Computed values

At the r2SCAN-D4//ωB97X-D3(BJ) level, gaseous Ta(OEt) (name: ethoxotantalum) (remark: not checked against measurements) shows a vertical IE of 6.20 eV, a vertical first electron affinity of 0.39 eV, an adiabatic EA of 0.53 eV and an anion VDE of 0.58 eV.

At the DD-RSH-CAM level, Ir on B's site in h-BN (P63/mmc) shows a maximum stable charge state, q_max of 2 e and a lower limit of the stable charge states of -3 e.

According to CCSD(T)//ωB97X-D3(BJ), the gas-phase ion-pair formation e⁻ + AlF2(NH2) → AlF(NH2)⁺ + F⁻ + e⁻ (remark: not checked against measurements) has a thermodynamic threshold energy at 0 K of 11.07 eV.

According to GGA-PBEsol, Pca21-phase Hf0.5Zr0.5O2 doped with 6.25% Al and 6.25% Ga (cation-site basis) and containing 3.12% compensating O vacancies (O-site basis) (zero external stress, random alloy modelled by one Hf14Zr14Al2Ga2O62 SQS) (remark: not checked against measurements; the polar phase is strongly distorted) has a Hill bulk modulus, BH of 184 GPa and a shear modulus G (VRH) of 77 GPa.

According to B2GP-PLYP-D3(BJ)//ωB97X-D3(BJ), the gas-phase dissociative ionization e⁻ + MoO2(OH)2 → MoO2(OH) + OH⁺ + 2 e⁻ (remark: not checked against measurements) has a thermodynamic threshold energy at 0 K of 17.62 eV.

According to B2GP-PLYP-D3(BJ)//ωB97X-D3(BJ), the gas-phase dissociative ionization e⁻ + Co(EtCp)H → CoH⁺ + EtCp + 2 e⁻ (remark: not checked against measurements) has a thermodynamic threshold energy at 0 K of 11.19 eV.

At the r2SCAN+rVV10 level, a surface Ru atom (bonded to 6 Al and 4 Ru, and to Si of the adsorbate; 0.1 Å below the adsorbate-free surface's top heavy atom) beside intact adsorbed SiF4 on bare RuAl(110) (coverage 1.00 per nm²) (remark: partly dissociated, with a bond stretched by over 18%; at best metastable, as a reacted form is lower) shows a shortest Ru–Al bond of 2.57 Å, a maximum Ru–Al bond length of 2.62 Å, a smallest bond length d(Ru–Ru) of 2.86 Å, a largest bonded Ru–Ru distance of 3.06 Å and a surface–adsorbate Ru–Si bond length of 2.37 Å.

According to r2SCAN+rVV10, polar orthorhombic (Pca21) ZrO2 with Ge on 12.5% of the cation sites, with the dopants filling adjacent cation planes in turn, normal to the polar phase's a axis (stress-free, Zr28Ge4O64 cell, lowest unconstrained path found for polarization reversal in 32 formula units) (remark: not checked against measurements) has a ferroelectric switching barrier of 14.6 meV per formula unit.

According to rev-vdW-DF2//r2SCAN+rVV10, the reaction Ge2H6 → GeH2* + H* + GeH3* (in which further bonds part too) on clean (100) surface of Si0.5Ge0.5 with p(2×2) ordering of buckled dimers (1.22 nm² surface unit cell) (remark: not checked against measurements; one random arrangement of the alloy; other bonds change too) has a reaction energy from the separated reactants to the adsorbed products of -1.77 eV.

According to r²SCAN, an O atom (bonded to 1 In, 1 Ga and 1 Zn; 3.56 Å from the defect) at an O vacancy holding one H (charge -1; as H on metal; the missing O was bonded to 2 In, 1 Ga and 1 Zn; nearest metals In at 1.3 Å, In at 2.1 Å, Ga at 2.3 Å, Zn at 2.7 Å and Ga at 3.4 Å) in amorphous InGaZnO4 quenched at 3 K/ps (remark: not checked against measurements; a learned potential made the glass; metals trap two of the electrons, and in HSE06 such forms are almost never as stable as charge +1; without the cell's charged background, about 0.2 eV higher per unit of positive charge; with the core hole its sign may differ) has a ΔEB(O 1s, initial state) with respect to the pristine-film O average of -0.32 eV and an initial-state O 1s core-level shift (CLS) from the same atom's binding energy in the pristine structure of -0.08 eV.

At the rev-vdW-DF2 level, adsorbed cyclic C(CH2CH3)(SiH3)CHCHCHCH on the CoSi2(110) surface exposing both Co and Si shows a nearest surface Co distance from adsorbate Si of 2.20 Å, a shortest Si_ads–Si_surf distance of 2.44 Å, a nearest surface Co distance from adsorbate H of 1.56 Å, a nearest surface Si distance from adsorbate H of 1.72 Å, a nearest surface Co distance from adsorbate C of 2.16 Å and a maximum C–C bond distance in the adsorbate of 1.55 Å.

According to harmonic transition-state theory on RPBE//rev-vdW-DF2, the reaction Ru(Me-amd)(CO)* → Ru(CO)* + Me-amd* on Ru(10-11) (Me-amd: N,N'-dimethylacetamidinate) (remark: close to its periodic image, so may depend on the cell's size) has a log10 of the forward rate constant in s⁻¹ at 200 °C of 13.0, a log10 of the forward rate constant in s⁻¹ at 300 °C of 13.1 and a log10 of the forward rate constant in s⁻¹ at 400 °C of 13.1.

At the r2SCAN+rVV10 level, MgCp2 adsorbed on hydroxylated monoclinic HfO2(-111), with 2.3 terminal OH, 2.3 bridging OH and 2.3 H2O per nm² (coverage 0.76 per nm², intact) (remark: partly dissociated, with a bond stretched by over 18%; a bond of the surface opens) shows a surface preparation energy (distortion to the adsorption geometry) of 1.51 eV, an E_def(adsorbate) of 2.52 eV, an interaction energy of adsorbate and substrate frozen in their adsorbed geometries of -5.46 eV and a dispersion component of the adsorption energy from the nonlocal correlation functional of -0.73 eV.

According to r²SCAN, Cl migration by the interstitial mechanism in AuAl2 (Fm-3m) (at the highest saddle for diffusion in three dimensions, Cl next to 3 Al and 2 Au, host Al displaced off the lattice sites) has a closest Cl-Al contact of 2.26 Å, a closest Cl-Au contact of 2.56 Å and a Cl offset from the closest perfect-lattice Al position (a vacancy) of 1.47 Å.

According to r2SCAN+rVV10, an Al adatom on W(110) (remark: this method missed its lab check on metal adatoms) has an atomic adsorption energy with respect to the isolated atom (negative means binding) of -4.367 eV.

According to r2SCAN + SOC + Boltzmann transport with a constant mean free path, orthorhombic CdSrGe (Pnma, no. 62) (r²SCAN geometry, b < a < c setting) (remark: not checked against measurements; its Fermi surface is small, so slight doping could change this greatly) has a three-axis-averaged transverse orbital Δρ/ρ(0) at Bℓ = 100 T nm (ℓ the mean free path) of 6.5 %, a three-axis-averaged transverse orbital Δρ/ρ(0) at Bℓ = 1000 T nm (ℓ the mean free path) of 180 %, an ordinary (orbital) longitudinal magnetoresistance averaged over three axes at a field–mean-free-path product of 100 T nm of 1.8 % and an ordinary (orbital) longitudinal magnetoresistance averaged over three axes at a field–mean-free-path product of 1000 T nm of 15 %.

At the GGA-PBEsol level, monoclinic Nb6C5 (C2/m, no. 12) (r²SCAN geometry, c < a < b setting) shows a ρλ product (constant mean free path, from the direction-averaged conductivity) of 16.2 ×10⁻¹⁶ Ω m².

According to r2SCAN+rVV10, a periodic stack of TiO2 and SiO2 (101) layers sharing one rutile lattice (space group P21, fully relaxed cell, 1/1 cation-plane repeat) (remark: not checked against measurements) has an average length of the bonds to titanium of 1.939 Å, a shortest Ti–ligand distance of 1.895 Å, an ECN of Ti of 5.9, a maximum displacement of titanium atoms from their ideal sites of 0.10 Å, an average length of the bonds to silicon of 1.789 Å and a shortest Si–ligand distance of 1.742 Å.

According to PBE0-D3(BJ) on r2SCAN+rVV10 geometries, the reaction Al-O + H2S → Al-SH + H-O of one molecule with one Al-O bond in amorphous Al2O3 (at one 1.77 Å bond picked as typical, with the attacked Al bonded to 5 O, and the leaving O to 3 Al at angles of 127° and 130° to the bond) (remark: a learned potential made the glass; the molecule falls apart with no barrier; the attacked bond doesn't fully break) has a calculated Γ-point band gap of the product supercell of 5.87 eV.

At the r²SCAN level, interstitial C at the asymmetric 48.9° Σ51 (1 -4 0)/(-10 -2 7) grain boundary in bcc Mo (site 50 of 123, sorted from most to least stable with an ML potential, 0.81 solute atoms nm⁻²) (remark: not checked against measurements) shows a binding energy relative to the solute's most stable bulk Mo site, negative when bound of -1.25 eV.

At the r²SCAN level, an H atom (neighbours Ga at 1.64 Å (which has 3 O), Ga at 2.03 Å (4 O); nearest O at 2.50 and 2.62 Å) at an O vacancy holding two H (charge +2; as one H on metal and a hydroxyl; the missing O was bonded to 1 In and 3 Ga; nearest metals Ga at 1.9 Å, Ga at 2.2 Å, Ga at 2.3 Å, In at 2.5 Å and Ga at 3.6 Å) in amorphous In-Ga oxide (In:Ga = 1:5) (remark: such values missed their lab check, which had only other elements; a learned potential made the glass) shows a ²H quadrupole coupling constant C_Q of 0.069 MHz and a ηQ of 0.13.

According to RPBE, 5-atom Au cluster on the Ti(0001) surface (adsorption only, no surface reaction) (remark: the same calculation in r2SCAN+rVV10 missed its lab check; the slab's magnetism may be an artefact) has an energy of the heaped or upright form less the flat-lying form of 1.45 eV.

According to r2SCAN+rVV10, tetragonal (P42/nmc) Hf0.5Zr0.5O2 with Sr on 6.25% of the cation sites and compensating vacancies on 3.12% of the O sites (clamped to the polar phase's (111) plane at -2% biaxial strain, in its own lowest orientation, one quasi-random Hf15Zr15Sr2O62 cell) (remark: not checked against measurements; the tetragonal cell is distorted, and is tetragonal only on average) has a smallest pseudocubic lattice constant of 5.091 Å, a middle pseudocubic lattice parameter of 5.099 Å and a maximum pseudocubic lattice parameter of 5.180 Å.

According to rev-vdW-DF2, TaCl5 on θ-TaN(0001) with a full NH layer in place of the next N layer (adsorbed without dissociation, 1.12/nm²) (remark: not checked against measurements; an idealized termination) has an adsorption energy, negative when adsorption is favourable of -0.77 eV.

At the transition-state theory on r2SCAN+rVV10 level, tricarbonyl(cycloheptatriene)molybdenum adsorbed on a full inhibitor layer of trimethoxy(propyl)silane (bound by Si(nPr)(OMe)3 + H* → SiC5H13O2* + CH4O; 2.8 per nm²) on amorphous SiO2 with 4.1 OH per nm² (1.45 nm² cell) (remark: not checked against measurements; one patch of a glass that a learned potential made; the slab has a lower form; with estimated vibrations) shows a common logarithm of k_des in s⁻¹ for the molecularly adsorbed species leaving intact at 150 °C of 12.1.

At the HSE level, oxygen vacancy in 3:1:2 amorphous In-Ga-Zn oxide (In:Ga:Zn cation ratio) (mean value for 4 oxygen sites, each adjacent to 1 indium, 1 gallium and 2 zinc atoms) (remark: a learned potential made the glass; not checked against measurements; the RPA puts such levels lower in energy; leaves out sites that trap nothing; some of its traps are shallow in r2SCAN, and may ionise in a larger cell) shows a (2+/0) level's depth below the conduction band minimum of -0.22 eV and an ε(+2/0) below the CBM, with both charge states at the same site of -0.22 eV.

According to B3LYP-D4/C-PCM with 12 explicit outer waters, the uncharged aqueous species [Ta(O2)(OH)3(H2O)2] (pentagonal bipyramidal, singlet, ligand bound by 2 O; ligand, in any protonation state: peroxide) has a mean length of the bonds between Ta and ligand O of 1.990 Å, a Ta–O(H) bond length (avg.) of 1.966 Å, a mean Ta–O(water) bond distance of 2.304 Å, a number of hydrogen bonds accepted from the solute by outer-shell water molecules of 5 and a number of H-bonds accepted by the solute from the outer waters of 5.

According to PBE0-D3(BJ)//ωB97X-D3(BJ), gaseous HOCl (name: hypochlorous acid) (remark: not checked against measurements) has a vertical IE of 11.11 eV, an ionization energy (adiabatic) of 10.88 eV, an adiabatic EA (anion relaxes to weakly associated fragments) of 2.01 eV and a VDE of the anionic complex of weakly interacting fragments of 4.38 eV.

At the rev-vdW-DF2//r2SCAN+rVV10 level, the reaction In* + 3 F* + 3 HNMe2(g) → In vacancy + In(NMe2)3(g) + 3 HF(g) at a top In atom (originally bonded to 6 F) on (01-12)-oriented InF3 surface (surface unit cell of 1.17 nm²) (remark: r2SCAN+rVV10 missed its lab check on which materials etch) shows an energy change of the overall reaction per etched atom of 5.91 eV.

At the HSE06 (relaxed in HSE06) level, interstitial oxygen in amorphous gallium zinc oxide (Ga:Zn = 1:5) (at a site where it rests at charge 0 as a peroxide ion, with O bonded to Zn at 2.03 Å, Zn at 2.04 Å, Zn at 2.06 Å, and O bonded to Zn at 1.93 Å, Zn at 2.10 Å, Fermi level at the conduction band minimum, against ½O2) (remark: a learned potential made the glass; not checked against measurements, and a related check on crystals missed; one site in one model) shows a formation energy of the defect in the 0 charge state of 0.63 eV, a formation energy of the defect in the -1 charge state of -0.09 eV and a formation energy of the defect in the -2 charge state of -1.23 eV.

According to rev-vdW-DF2, Ir(CH2CHCH)(CO)3 adsorbed on Ir(211) (remark: some starts fell apart, so it may be short-lived) has a shortest Ir_ads–Ir_surf distance of 2.75 Å, a nearest surface Ir distance from adsorbate C of 1.95 Å, a length of the longest Ir-C bond within the adsorbed species of 2.18 Å, a maximum C–C bond distance in the adsorbate of 1.46 Å and a length of the longest C-O bond within the adsorbed species of 1.19 Å.

According to vdW-DF2, acetylacetone (enol) adsorbed on TiN(111), with a full layer of O in the places of the next N, and H on one O in three (adsorbed without dissociation, 1.08/nm²) (remark: not checked against measurements; an idealized termination) has an adsorption energy, negative when adsorption is favourable of -0.94 eV.